First-principles data

According to r²SCAN, Zn- and Mo-codoped o-ZrO2 (Pca2₁), Zn at 6.25% and Mo at 6.25% of the cation sublattice (no applied stress, random alloy modelled by one Zr28Zn2Mo2O64 SQS, single-domain, axis convention: 1 the longest axis, 3 parallel to P on the fluorite-referenced branch) (remark: not checked against measurements) has a piezoelectric constant d33 of -4.1 pm/V, a piezoelectric constant d31 of -21.3 pm/V, a piezoelectric constant d32 of -5.3 pm/V, a piezoelectric constant d15 of -10.4 pm/V, a piezoelectric constant d24 of 8.9 pm/V and a piezoelectric constant d33,f of a clamped film (along c) of -8.01 pm/V.
At the r²SCAN level, F_i near the a-Al2O3/a-InGaZnO4 interface (0.2 Å into the amorphous Al2O3 from interface 1, bonded to 2 Al at charge +1, bonded to 3 Al at charge -1, Fermi level at the VBM of amorphous InGaZnO4, against F2 molecules) (remark: one site in one model; includes a wider rearrangement of the stack; the defect moves or rebonds away from this site; not checked against measurements) shows a formation energy (charge +1) of -1.56 eV.
According to ωB97X-D3(BJ), the transition state for gas-phase ligand exchange between SiHCl3 and SiF4 to give SiHCl2F and SiClF3 (reaction path with spin multiplicity 1) has a Si-Cl distance (breaking bond) of 2.32 Å, a Si-Cl Mayer bond order (breaking bond) of 0.65, a Si-F distance (breaking bond) of 1.88 Å, a Si-F Mayer bond order (breaking bond) of 0.57, a Si-F distance (forming bond) of 1.83 Å and a Si-F Mayer bond order (forming bond) of 0.62.
According to G0W0@ωB97X-D3(BJ)//ωB97X-D3(BJ), gaseous Fe(CO)2(NO) (name: dicarbonyl(nitrosyl)iron) (remark: not checked against measurements; spin-contaminated) has a binding energy of occupied level 19 (counted from the highest, with levels of like energy grouped) of 22.1 eV, a binding energy of occupied level 20 (counted from the highest, with levels of like energy grouped) of 34.3 eV and a binding energy of occupied level 21 (counted from the highest, with levels of like energy grouped) of 35.4 eV.
According to rev-vdW-DF2, the reaction Rh(cod)(Cp)* + H* → Rh(cod)* + CpH* on Rh(211) precovered with 11.2 H per nm² (1.78 nm² cell, cod: 1,5-cyclooctadiene) (remark: this method missed its lab check on clean surfaces' barriers; an adsorbate's ring lies on the surface, and has nearly left its metal; the barrier may be too high, as the path starts above the reactants' lowest state; the barrier may be too low, as DFT didn't follow the whole path; DFT didn't follow the whole path) has an activation barrier from the separately adsorbed reactants of 1.44 eV.
At the TASK on r2SCAN geometries level, InAlP2 (P-4m2) containing 1.4×10²¹ Cd atoms/cm³ in place of 12.5% of the In atoms (non-SOC calculation, ordered alloy host at its undoped r2SCAN lattice constants, periodic neutral impurity array) (remark: not checked against measurements) shows a Fermi level below the valence band edge (undoped host with as many holes in rigid bands) of 0.307 eV and a density of states at the Fermi level (undoped host with as many holes in rigid bands) of 9e+21 per eV per cm³.
At the r2SCAN ΔSCF on r2SCAN+rVV10 geometries level, a surface O atom (bonded to 3 Ru, and to Si of the adsorbate; 0.1 Å above the adsorbate-free surface's top heavy atom) beside intact adsorbed SiBr4 on (0001) face of ruthenium with 25% of its hcp hollows filled by oxygen in a 2×2 superstructure (0.99 nm⁻² coverage) (remark: its lab check passed, but had no case like this; at best metastable, as a reacted form is lower) shows a core-level O 1s binding energy (from the Fermi level, calibrated to one measured line) of 531.51 eV.
According to r²SCAN, an In atom (bonded to 6 O; 3.34 Å from the defect) at interstitial H (charge -1; as a hydroxyl; nearest metals In at 2.5 Å, In at 2.6 Å, In at 2.8 Å, In at 3.0 Å and In at 3.3 Å) in amorphous indium gallium oxide with an atomic In:Ga ratio of 3:1 (remark: such values missed their lab check, which had only other elements; a learned potential made the glass; it may ionize in a larger cell; metals trap two of the electrons, and in HSE06 such forms are almost never as stable as charge +1) has a quadrupole coupling C_Q of ¹¹⁵In of 116 MHz and a field-gradient asymmetry η of 0.39.
According to r²SCAN, the Lu-C pair (LuHf–CO) in monoclinic hafnia (most favourable atomic arrangement for each defect charge) (remark: the supercell may bias an open shell's anisotropy; not checked against measurements) has a slope of the formation energy with tensile biaxial strain in the (001) plane (charge 0) of -206 meV/% and a slope of the formation energy with tensile strain under uniaxial stress along [100] (charge 0) of -97 meV/%.
According to r2SCAN+rVV10, the ligand transfer F* + Ga(NMe2)3 → NMe2* + GaF(NMe2)2, which hands NMe2 to a top Ga atom (originally bonded to 3 F and 2 O) on fluorinated β-Ga2O3(010), with 11.6 F per nm² (1.37 nm² cell) (remark: the surface is metastable, as it has a lower form) has a Bader charge of the reacting F atom at the transition state of -0.73 e and a Bader charge of the reacting N atom at the transition state of -1.18 e.
At the r²SCAN level, an O atom (bonded to 2 In and 2 Zn; 2.68 Å from the defect) at an O vacancy (charge +2; the missing O was bonded to 2 In and 2 Zn; nearest metals In at 2.4 Å, In at 2.4 Å, Zn at 2.6 Å, Zn at 3.4 Å and Zn at 3.5 Å) in amorphous InGaZnO_x (In/Ga/Zn molar ratio 2/1/3) (remark: such values missed their lab check; a learned potential made the glass) shows a quadrupole coupling C_Q of ¹⁷O of -1.63 MHz and a field-gradient asymmetry η of 0.80.
At the r2SCAN+rVV10 level, a single Cl adatom on Au(111) shows a distance to the nearest Au atom (at the easiest hop's saddle) of 2.58 Å, a height above the clean surface's outermost atom (at the easiest hop's saddle) of 2.04 Å, a Bader charge (at the easiest hop's saddle) of -0.45 e and a magnitude of its Hirshfeld spin moment (at the easiest hop's saddle) of 0.00 μB.